{"compound": "BaMgSnTe3", "space_group": "P21/m", "method": "r2SCAN+rVV10", "formation energy relative to the convex hull [meV per atom]": 62, "cohesive energy of the solid [eV atom⁻¹]": 3.59, "density ρ [g/cm³]": 4.99, "spin-orbit-corrected formation energy per atom [eV atom⁻¹]": -1.073}
{"compound": "Hf2Mn5AlB2", "space_group": "P4/mbm", "method": "r2SCAN", "closest Mn–B contact distance [angstrom]": 2.18, "closest Mn–Al contact distance [angstrom]": 2.60, "closest Hf–B contact distance [angstrom]": 2.62}
{"compound": "Hf2Co5ZnB2", "space_group": "P4/mbm", "method": "r2SCAN", "Hf 5d partial density of states at the Fermi level per eV per Hf atom": 0.13, "Co 3d partial density of states at the Fermi level per eV per Co atom": 0.29, "Zn 3d partial density of states at the Fermi level per eV per Zn atom": 0.015, "B 2p partial density of states at the Fermi level per eV per B atom": 0.086}
{"compound": "Ni3Rh4", "space_group": "Immm", "method": "r2SCAN", "L* value": 89, "CIE a*": 1, "b*": 1, "C*": 2}